Simulation summary

Compound & Space group & Method & Hole mass (harmonic mean over directions) [m_e] \\
\hline
Br$_{2}$CsIn & #15 & optPBE-vdW & 0.759 \\